Within PBE, the (0001) ScAu3 surface (#194) (12.0-Å-thick slab) is found to have a mean distance to the nearest neighbour of 2.885 Å, a distance between the film's outermost nuclei of 9.642 Å and a shortest distance between two atoms of 2.844 Å.

The (010) surface of VW2N3 (Amm2) (8.5 Å film) was studied in PBE, where its mean distance to the nearest neighbour equals 2.087 Å, its distance between the film's outermost nuclei equals 7.051 Å and its shortest distance between two atoms equals 1.972 Å.

Within PBE, the (11-20) TlBi2 surface (#191) (14.4-Å-thick slab) is found to have a mean distance to the nearest neighbour of 3.281 Å, a distance between the film's outermost nuclei of 11.41 Å and a shortest distance between two atoms of 3.170 Å.

the (100) ordered Hf0.5Ti0.5O2 surface (#12) (15.1-Å-thick slab) was studied in PBEsol, where its mean distance to the nearest neighbour equals 1.942 Å, its distance between the film's outermost nuclei equals 13.50 Å and its shortest distance between two atoms equals 1.881 Å.